Ba2GeO4 (space group Pnma, #62) / r2SCAN / hydrogenic donor binding energy 30.61 meV / a_B* of a hydrogen-like donor 13.3 Å / static dielectric constant for point-charge screening 18.0
Y2Sn3Te6 (space group C2/m, #12) / r2SCAN+rVV10 / hydrogenic donor binding energy 12.0 meV / a_B* of a hydrogen-like donor 16.5 Å / static dielectric constant for point-charge screening 34.6